Compound; Space group; System; Functional; Remark; Result
monoclinic Ti2NbAl9; C2/m; -; SCAN; -; electronic density of states near the Fermi level (within about 0.4 eV) 0.343 states/eV per atom
cubic MgCr4O8; F-43m; -; LDA; doubtful; "electronic density of states near the Fermi level (within about 0.4 eV) 0.508 states/eV per atom; electron spin polarization in an energy window around EF 99.73 %"
orthorhombic ZrVO4; Pmc21; no spin; PBE; -; electronic density of states near the Fermi level (within about 0.4 eV) 0.401 states/eV per atom
orthorhombic Ca2In; Pnma; -; PW91; -; electronic density of states near the Fermi level (within about 0.4 eV) 0.784 states/eV per atom
orthorhombic W6Ir5Pt; Pmm2; at 5 GPa; PBEsol; -; electronic density of states near the Fermi level (within about 0.4 eV) 0.552 states/eV per atom
MnFeCoPd; Pmm2; on the lattice of MnFeCoNi; PBEsol; -; "electronic density of states near the Fermi level (within about 0.4 eV) 1.140 states/eV per atom; maximum spin magnetic moment on a single atom 2.080 Bohr magnetons"
orthorhombic WMo2ReS8; Pmm2; -; revPBE; -; electronic density of states near the Fermi level (within about 0.4 eV) 0.242 states/eV per atom
Be2Mn; P63/mmc; +1.6% biaxial strain in the (0001) plane, other dimensions held; PBE; -; "electronic density of states near the Fermi level (within about 0.4 eV) 0.697 states/eV per atom; strain energy 6.065 meV/atom; average in-plane stress (tensile positive) 7.224 GPa"